Calculated properties

| formula | case | functional | remark | ¹¹⁵In quadrupole coupling C_Q (eQV_zz/h) [MHz] |
|---|---|---|---|---|
| amorphous InGaZnO4 (cooled at 3 K/ps) | In atom (bonded to 6 O; to 5 O without the defect; 3.60 Å from the defect) at interstitial H (charge -1; as a hydroxyl; nearest metals Zn at 2.5 Å, Zn at 2.6 Å, Ga at 2.7 Å, Zn at 2.8 Å and Ga at 3.2 Å) | LAK on r2SCAN geometries | such values missed their lab check, which had only other elements; a learned potential made the glass; metals trap two of the electrons, and in HSE06 such forms are almost never as stable as charge +1; includes a lasting rearrangement of the glass | -147 |